{"formula": "rhombohedral Sn4STe3", "sg": "R-3m, #166", "xc": "DFT (PBEsol)", "heat of formation [eV/atom]": -0.33}
{"formula": "cubic CsRbCdZnF6", "sg": "F-43m, #216", "xc": "DFT (LDA)", "remark": "doubtful", "hole eff. mass (directional harmonic avg.) [mₑ]": 1.004}
{"formula": "rhombohedral YCrF6", "sg": "R-3, #148", "xc": "PET-OMat-S (machine-learned potential)", "isotropic shear modulus μ (Hill approximation) [GPa]": 36.88, "modulus of elasticity (Hill average) [GPa]": 94.87, "C11 [GPa]": 122.8, "C12 [GPa]": 33.29, "C13 [GPa]": 64.24, "C33 [GPa]": 97.25}
{"formula": "monoclinic Na2ThSnS4", "sg": "P2/m, #10", "xc": "r2SCAN+SOC", "cell volume per atom [Å³/atom]": 24.6}
{"formula": "LaFeCoP2", "sg": "I-4m2", "xc": "DFT (r2SCAN)", "heat of formation [eV/atom]": -0.96}
{"formula": "tetragonal Ag2SbAlSe4", "sg": "I-4, #82", "xc": "DD-PBE0", "theoretical smallest valence-to-conduction band gap at the same k-point [eV]": 1.873}
{"formula": "monoclinic ZrTaMoSi6", "sg": "P2, #3", "xc": "PBEsol+DMFT", "maximum long-time d-shell magnetic moment in the paramagnetic phase [μB]": 0.016, "max. d-shell μ_inst [μB]": 1.719, "mass enhancement m*/m": 1.027}
{"formula": "tetragonal Sn4PbSe5", "sg": "I4/m, #87", "xc": "DFT (r2SCAN)", "lowest optical-branch frequency at the BZ center (negative for an imaginary mode) [1/cm]": -54.08}
{"formula": "cubic Mg6GeO8", "sg": "Fm-3m, #225", "xc": "DFT (r2SCAN)", "hole eff. mass (directional harmonic avg.) [mₑ]": 1.204}
{"formula": "double perovskite Ba2ScSbO6", "xc": "PBE0-1/3", "maximum phonon frequency at Γ (simulation cell) [1/cm]": 784.3}
{"formula": "trigonal Sc3In2YN6", "sg": "P-3m1, #164", "xc": "DFT (r2SCAN)", "lowest optical-branch frequency at the BZ center (negative for an imaginary mode) [1/cm]": 77.43, "Tr(κL)/3 at 300 K [W/(m K)]": 10.22, "phonon thermal conductivity κph in the plane normal to c at 300 K [W/(m K)]": 11.61, "average lattice thermal conductivity of the isotopically pure crystal at 300 K [W/(m K)]": 10.23}
{"formula": "monoclinic KTlS5", "sg": "Cm, #8", "xc": "DFT (r2SCAN)", "hole eff. mass (directional harmonic avg.) [mₑ]": 1.598}
{"formula": "CdI2-type SiS2", "sg": "P-3m1", "case": "+3% biaxial strain in the (0001) plane", "xc": "DFT (LDA)", "E_strain [meV/atom]": 22.93, "average in-plane stress (tensile positive) [GPa]": 6.652}
{"formula": "tetragonal ErGeS", "sg": "P4/nmm, #129", "xc": "DFT (r2SCAN)", "heat of formation [eV/atom]": -1.53}
{"formula": "Zr3NbZn2", "sg": "P4/mmm", "xc": "DFT (PBEsol)", "bulk modulus B0 [GPa]": 117}
{"formula": "rhombohedral CGe2Si2", "sg": "R3m, #160", "xc": "DFT (r2SCAN)", "heat of formation [eV/atom]": 0.40}